Calculated properties

r2SCAN run on Ta₃Cr₈Ga (space group P3m1) finished: stiffness coefficient c11 = 378 GPa, stiffness coefficient c12 = 180 GPa, stiffness coefficient c13 = 172 GPa, stiffness coefficient c33 = 389 GPa, stiffness coefficient c44 = 76.5 GPa, stiffness coefficient c14 = 2.6 GPa
r²SCAN+U run on La₃FeO₇ (space group Cmcm) finished: stiffness coefficient c11 = 240 GPa, stiffness coefficient c12 = 106 GPa, stiffness coefficient c13 = 97.7 GPa, stiffness coefficient c22 = 167 GPa, stiffness coefficient c23 = 48.1 GPa, stiffness coefficient c33 = 178 GPa
r2SCAN run on wurtz-kesterite Li₂ZnGeSe₄ finished: stiffness coefficient c46 = -0.5 GPa
r2SCAN run on Sc3BC3 (space group P4/mmm) finished: stiffness coefficient c11 = 288 GPa, stiffness coefficient c12 = 66.8 GPa, stiffness coefficient c13 = 68.1 GPa, stiffness coefficient c33 = 316 GPa, stiffness coefficient c44 = -1.0 GPa, stiffness coefficient c66 = 114 GPa
r2SCAN run on LaFeAl₁₁ (space group C2/m) finished: stiffness coefficient c46 = -10.3 GPa
r²SCAN+rVV10 run on Sr5TeSe4 (space group I4/m) finished: stiffness coefficient c11 = 96.5 GPa, stiffness coefficient c12 = 23.0 GPa, stiffness coefficient c13 = 13.7 GPa, stiffness coefficient c33 = 104 GPa, stiffness coefficient c44 = 21.0 GPa, stiffness coefficient c66 = 30.2 GPa
r2SCAN run on LiIr₃ (space group Imm2) finished: stiffness coefficient c11 = 571 GPa, stiffness coefficient c12 = 135 GPa, stiffness coefficient c13 = 166 GPa, stiffness coefficient c22 = 441 GPa, stiffness coefficient c23 = 176 GPa, stiffness coefficient c33 = 445 GPa
r2SCAN run on Mo₂C (space group P3̄m1) finished: stiffness coefficient c11 = 497 GPa, stiffness coefficient c12 = 138 GPa, stiffness coefficient c13 = 198 GPa, stiffness coefficient c33 = 495 GPa, stiffness coefficient c44 = 135 GPa, stiffness coefficient c14 = -20.1 GPa
r2SCAN run on ZnP₃O₉ (space group Cc) finished: stiffness coefficient c46 = -5.7 GPa
r2SCAN run on La(H₂PO₂)₃ (space group P1̄) finished: stiffness coefficient c11 = 61.7 GPa, stiffness coefficient c12 = 16.2 GPa, stiffness coefficient c13 = 16.4 GPa, stiffness coefficient c22 = 73.3 GPa, stiffness coefficient c23 = 21.1 GPa, stiffness coefficient c33 = 43.5 GPa
r2SCAN run on V₂Au (space group C2/m) finished: stiffness coefficient c44 = 82.6 GPa, stiffness coefficient c55 = 67.1 GPa, stiffness coefficient c66 = 74.4 GPa, stiffness coefficient c15 = -1.1 GPa, stiffness coefficient c25 = -5.1 GPa, stiffness coefficient c35 = 29.5 GPa
r2SCAN run on CuAl (space group Pmmn) finished: stiffness coefficient c11 = 222 GPa, stiffness coefficient c12 = 81.3 GPa, stiffness coefficient c13 = 71.1 GPa, stiffness coefficient c22 = 210 GPa, stiffness coefficient c23 = 72.4 GPa, stiffness coefficient c33 = 261 GPa
r2SCAN run on La₂Rh₃PdIn₂ (space group P3m1) finished: stiffness coefficient c11 = 130 GPa, stiffness coefficient c12 = 70.2 GPa, stiffness coefficient c13 = 56.3 GPa, stiffness coefficient c33 = 98.3 GPa, stiffness coefficient c44 = 26.1 GPa, stiffness coefficient c14 = 2.1 GPa
r²SCAN+U run on Bi4MnFe3O12 (space group P1) finished: stiffness coefficient c24 = -35.1 GPa, stiffness coefficient c25 = 20.8 GPa, stiffness coefficient c26 = 16.5 GPa, stiffness coefficient c34 = -14.1 GPa, stiffness coefficient c35 = 14.1 GPa, stiffness coefficient c36 = 19.8 GPa
r2SCAN run on La₂Au₂SnSi (space group P3m1) finished: stiffness coefficient c11 = 156 GPa, stiffness coefficient c12 = 72.1 GPa, stiffness coefficient c13 = 60.2 GPa, stiffness coefficient c33 = 77.1 GPa, stiffness coefficient c44 = 41.1 GPa, stiffness coefficient c14 = 3.4 GPa
r²SCAN+rVV10 run on AgAlSiSe₄ (space group I4̄) finished: stiffness coefficient c16 = -1.1 GPa
r2SCAN run on VCoRhPt (space group Pmmm) finished: stiffness coefficient c11 = 358 GPa, stiffness coefficient c12 = 152 GPa, stiffness coefficient c13 = 162 GPa, stiffness coefficient c22 = 269 GPa, stiffness coefficient c23 = 153 GPa, stiffness coefficient c33 = 347 GPa
r2SCAN run on AgPd₂F₆ (space group C2/m) finished: stiffness coefficient c44 = 14.8 GPa, stiffness coefficient c55 = 8.0 GPa, stiffness coefficient c66 = 7.6 GPa, stiffness coefficient c15 = -5.7 GPa, stiffness coefficient c25 = 9.5 GPa, stiffness coefficient c35 = 4.6 GPa
r2SCAN run on RuIrSi₂ (space group Cm) finished: stiffness coefficient c44 = 84.2 GPa, stiffness coefficient c55 = 155 GPa, stiffness coefficient c66 = 102 GPa, stiffness coefficient c15 = -53.6 GPa, stiffness coefficient c25 = -1.8 GPa, stiffness coefficient c35 = 0.1 GPa
r2SCAN run on Nb₃C₂ (space group R3̄c) finished: stiffness coefficient c11 = 440 GPa, stiffness coefficient c12 = 175 GPa, stiffness coefficient c13 = 181 GPa, stiffness coefficient c33 = 447 GPa, stiffness coefficient c44 = 131 GPa, stiffness coefficient c14 = -3.3 GPa
r²SCAN+rVV10 run on C₆H₁₃NO₃ (space group P1̄) finished: stiffness coefficient c45 = 2.6 GPa, stiffness coefficient c46 = -0.3 GPa, stiffness coefficient c56 = -3.7 GPa
r2SCAN run on CuMgF₆ (space group R3̄) finished: stiffness coefficient c15 = -8.2 GPa
r2SCAN run on TiVCAs (space group P3̄m1) finished: stiffness coefficient c11 = 337 GPa, stiffness coefficient c12 = 113 GPa, stiffness coefficient c13 = 133 GPa, stiffness coefficient c33 = 362 GPa, stiffness coefficient c44 = 177 GPa, stiffness coefficient c14 = -4.3 GPa
r2SCAN run on In3O2F5 (space group Pnma) finished: stiffness coefficient c11 = 246 GPa, stiffness coefficient c12 = 78.9 GPa, stiffness coefficient c13 = 102 GPa, stiffness coefficient c22 = 172 GPa, stiffness coefficient c23 = 76.9 GPa, stiffness coefficient c33 = 196 GPa